Calculated properties

RPBE at r²SCAN's lattice predicts that interstitial fluorine (F_i) in c-Si (defect with full tetrahedral symmetry, q = -1) (remark: may depend on the cell's size and k-points) has an average F–Si bond length over 4 bonds to the defect F of 2.339 angstrom.